Computed values

compound & symmetry & functional & lowest optical phonon at the zone centre (negative if imaginary) [cm⁻¹] \\
\hline
Be3Hg2ZnTe6 & P3m1 & DFT (r2SCAN) & 13.31 \\